Compound  Symmetry  Case  Method  Workfunction [eV]
ZrWC2  -  slab cut parallel to the (11-20) plane, thickness ≈ 9 Å, indices referred to the ordered cell, Ta substituted for the outermost W  GGA-PBE  3.67
PdAu  R-3m  (11-20) surface, 7.2 Å film  GGA-PBE  4.90